Simulation summary

| formula | space group | case | theory | average distance from each atom to its closest neighbor [Å] | geometric slab thickness excluding atomic radii [Å] | smallest interatomic separation [Å] |
|---|---|---|---|---|---|---|
| LaPdAuAg | R3m | (11-20) slab, 6.9 Å film | r²SCAN | 2.810 | 4.756 | 2.678 |
| Mg3MoN3 | Cmcm | (001) surface, 8.9 Å film | r²SCAN | 2.008 | 6.904 | 1.851 |
| MgCuZn2Se4 | I-42m | (100) slab, 11.2 Å film | r²SCAN | 2.420 | 11.61 | 2.358 |
| KLaS2 | R-3m | (11-20) slab, 4.2 Å film | HSE | 2.795 | 2.135 | 2.686 |